Q: What does PBE0 give for tetragonal Tl2OsO6 (No. 136)?
A: The calculated bandgap is 1.73 eV.

Q: What does DFT (r2SCAN) give for triclinic Ac2Si2S7 (No. 2)?
A: The mean atomic volume is 24.3 A^3/atom.

Q: What does r2SCAN+rVV10 give for the (100) surface of tetragonal Rh4AgIn5 (No. 83)?
A: The surface formation energy is 1.37 J m-2.

Task: estimate the RPBE result for the (001) surface of triclinic TiNb4S4 (No. 2).
Answer: E_ads(H) from RPBE 0.02 eV

Q: What does r2SCAN+rVV10 give for rhombohedral RbRhS2 (No. 166) (elements: metals)?
A: The lowest antisite pair formation energy is 5.99 eV.

Q: What does DFT (r2SCAN) give for the (001) surface of orthorhombic K2Li3GaSe4 (No. 72)?
A: The surface formation energy is 0.26 J m-2.

Q: What does DFT (r2SCAN) give for trigonal Tl2WO6 (No. 150) (element: O)?
A: The surface oxygen vacancy formation energy is 0.19 eV.

Task: estimate the DFT (r2SCAN) result for hexagonal Ta3VP4 (No. 194).
Answer: shear elastic modulus 128 GPa and Young's modulus (Y) 311 GPa

Q: What does hybrid DFT (HSE06) give for orthorhombic barium thiosilicate (No. 62)?
A: The calculated smallest valence-to-conduction band separation at the same k-point is 4.10 eV.

Task: estimate the DFT (r2SCAN) result for a neutral vacancy on the O sublattice (VO) in monoclinic Al4SiO8 (No. 12) (O-rich).
Answer: formation energy E_f 6.61 eV

Q: What does DFT (r2SCAN) give for cubic ordered Ta0.5Nb0.5Re (No. 225)?
A: The total magnetic moment per atom is 0.00 μB per atom.

Q: What does r2SCAN+D4 give for monoclinic Li2H4TeO6 (No. 12)?
A: The total magnetic moment per atom is 0.00 μB per atom.